DFT results

* a free-standing (10-10) film of 6 cation layers cut from wurtzite (P63mc) ZnO, 2×1 cell, bare, doped with 1 Ga for Zn and 1 N for O per 34 Å² cell, dopants in the middle layers: r2SCAN on r2SCAN+rVV10 geometries (remark: not checked against measurements) solution energy (taking up β-Ga2O3 and NH3 and giving off wurtzite ZnO and H2O) 1.518 eV per Ga, absolute change on doping in the vacuum-level difference between the two faces 0.45 eV
* freestanding (110)-oriented rutile TiO2 (P42/mnm) film 6 cation layers thick, p(2×1), clean surfaces, 2 substitutional Ga at Ti sites with 1 O vacancy per 38 Å² cell, dopants in the middle of the film: LDA on r2SCAN+rVV10 geometries (remark: not checked against measurements) solution energy (taking up β-Ga2O3 and giving off rutile TiO2) 0.832 eV per Ga, absolute change on doping in the vacuum-level difference between the two faces 0.36 eV
* a free-standing (110) film of 6 cation layers cut from rutile (P42/mnm) SnO2, 2×1 cell, bare, doped with 2 Ga for Sn and 1 O vacancy per 43 Å² cell, dopants in the middle layers: PBEsol on r2SCAN+rVV10 geometries (remark: not checked against measurements) solution energy (taking up β-Ga2O3 and giving off rutile SnO2) 0.775 eV per Ga, absolute change on doping in the vacuum-level difference between the two faces 0.05 eV